Computed values

Formula & Symmetry & Functional & Remark & Ta2Nb7–Hf2Nb7 mixing energy (C2/m endmembers as reference) [meV per atom] \\
\hline
HfTaNb7 & Cm, No. 8 & LDA & doubtful: it includes the strain energy of another functional's geometry & 4.968 \\